DFT results

Bi₂AlCrO₆ (R3) by r2SCAN+U => C11 284 GPa, C12 128 GPa, C13 61.1 GPa, C33 203 GPa, C44 70.8 GPa, C14 18.2 GPa
2H-MoSe2 (P63/mmc) by r2SCAN with spin–orbit coupling => spin-splitting energy ΔE (VB) 0.00 meV, linear spin-splitting coefficient for holes 0.00 eV Å, conduction-band spin splitting 0.00 meV, spin-splitting coefficient α_CB 0.00 eV Å
Cr₄Mn₂Al₃C₃ (C2/c) by r²SCAN => Cr 3d partial density of states at the Fermi level per eV per Cr atom 0.43, Mn 3d partial density of states at the Fermi level per eV per Mn atom 0.43, Al 3p partial density of states at the Fermi level per eV per Al atom 0.12, C 2p partial density of states at the Fermi level per eV per C atom 0.079
Cu₄Ag₃ (C2/m) by r²SCAN => real part of the dielectric function at 633 nm -12, ε_2 at 633 nm 5.2
Y₄Ga₂S (C2/m) by r²SCAN => magnitude of C_Q(S) 2.11 MHz, highest NQR transition frequency for S 1.20 MHz
V₂O₃F (Cmcm) by r2SCAN+U => bulk modulus K 142 GPa
CsCu₂H₃ (Cmcm) by r2SCAN shifted to the HSE06 gap => long-wavelength limit of the optical refractive index n_∞ 2.10, electronic dielectric constant 4.43, real refractive index (589 nm) 2.30, birefringence Δn at long wavelengths 0.390, birefringence at 589 nm 0.586, energy at which direct absorption first reaches 1 per micrometre 2.65 eV
Cs₃Fe₂S₄ (Pnma) by r2SCAN+rVV10 shifted to the HSE06 gap => RI at 589 nm (along a) 2.13, refractive index along the b axis at 589 nm 2.45, refractive index along the c axis at 589 nm 2.13
CaNi6Al12 (R-3m) by r²SCAN => DOS(E_F) 0.15 per eV per atom
BaAg₆Se₄ (P6̄m2) by r²SCAN => imaginary part of the dielectric constant due to interband transitions at 0.5 eV 5.9, imaginary part of the dielectric constant due to interband transitions at 0.75 eV 5.2, imaginary part of the dielectric constant due to interband transitions at 1 eV 5.4, imaginary part of the dielectric constant due to interband transitions at 1.25 eV 5.4, imaginary part of the dielectric constant due to interband transitions at 1.5 eV 4.6, imaginary part of the dielectric constant due to interband transitions at 2 eV 4.2
Ca₂Rh₂Sn (Immm) by r²SCAN => total DOS at the Fermi energy calculated with SOC 0.64 per eV per atom
MgZr₂Zn (P4mm) by r²SCAN => imaginary part of the dielectric constant due to interband transitions at 0.5 eV 46, imaginary part of the dielectric constant due to interband transitions at 0.75 eV 51, imaginary part of the dielectric constant due to interband transitions at 1 eV 41, imaginary part of the dielectric constant due to interband transitions at 1.25 eV 36, imaginary part of the dielectric constant due to interband transitions at 1.5 eV 33, imaginary part of the dielectric constant due to interband transitions at 2 eV 23
Cs2GaNpBr6 (C2/m) by r2SCAN+rVV10 => m_e* (DOS) 15 m0, effective density of states in the conduction band at 300 K 1.5e+21 cm^-3, energy separation to the next conduction band of the same spin 0.01 eV, energy separation to the opposite-spin conduction band minimum 0.76 eV, hole effective mass m_p* 2.4 m0, valence band DOS mass 1.3 m0
Sr3Pd3In8 (Immm) by r²SCAN => average Bader volume of Sr 20.3 Å³, average Bader volume of Pd 24.7 Å³, average Bader volume of In 27.2 Å³
Cu₂ZrTeSeS (C2/m) by r²SCAN => energy separation between the two highest valence bands 0.47 eV
PdPt₄ (Immm) by r²SCAN => Drude plasma frequency 6.81 eV, root-mean-square Fermi velocity 4.10 ×10⁵ m/s, interconnect figure of merit ρλ 5.33 ×10⁻¹⁶ Ω m², lowest free-carrier plasma energy 6.50 eV, Drude plasma energy (maximum over directions) 7.28 eV, resistivity scaling figure of merit ρλ for the best axis 4.61 ×10⁻¹⁶ Ω m²